First-principles data

crystal & system & method & remark & minimum Mo-W distance between adsorbate Mo and surface W [Å] & minimum Cl-W distance between adsorbate Cl and surface W [Å] & minimum O-W distance between adsorbate O and surface W [Å] & largest adsorption-induced change in Mo-O bond length [Å] & largest adsorption-induced change in Mo-Cl bond length [Å] \\
\hline
MoOCl$_4$ on p(2×1)-O/W(110), 0.5 ML O in threefold hollows & molecular adsorption, coverage 0.88 nm⁻² & r2SCAN+rVV10 & partly dissociated, with a bond stretched by over 18%; at best metastable, as a reacted form is lower in r2SCAN+rVV10; a bond of the surface opens & 2.77 & 2.46 & 2.04 & 0.304 & 0.300 \\